| Formula | Space group | Case | Functional | Result |
|---|---|---|---|---|
| Sn2Nb | I4/mmm | (1 0 0)-oriented surface, thickness t = 7.3 Å | r2SCAN meta-GGA | surface energy 1.44 J/m² |
| Ba2IrBiN | P4/mmm | Pt substituting for Ir, 1 in 6 | optB86b-vdW | density of states within about 0.4 eV of the Fermi level 0.385 states/eV per atom |